First-principles data

| compound | space group | functional | remark | mixing energy relative to NbB2 and WB2 in the P6/mmm structure [meV atom⁻¹] |
|---|---|---|---|---|
| B6 Nb2 W1 | R-3m | HISS | doubtful: the cell and its end members may not have kept one structure | -4.066 |
| NbW2B6 | R-3m | DFT (LDA) | doubtful: it includes the strain energy of another functional's geometry | -18.26 |